Si(001) 2×1 surface with the first layer replaced by Ge, without co-adsorbates, reaction SiHCl2* → SiCl2* + H* (decomposition of an adsorbed fragment; the group's H moves to a surface Ge atom that is two bonds from its site) at the two atoms of one dimer (Ge-SiHCl2 and Ge-H), lateral cell area of 2.36 nm² by r²SCAN+rVV10 (remark: a bare dimer is flat rather than buckled in some state; its electronic state is in doubt; the reference surface relaxed to a lower form) => H-Ge distance at the transition state (a bond that the reaction forms) 1.66 Å, Si-H distance at the transition state (a bond that the reaction breaks) 2.08 Å, lower bound on the transition state's imaginary frequency 672 cm-1